First-principles data

InSe (Pnnm) by r2SCAN+rVV10 → shear modulus 20 GPa, Young's modulus 50 GPa
Ti5Mg13O12N6 (C2/m) by DFT-r2SCAN → shear modulus 153 GPa, Young's modulus 364 GPa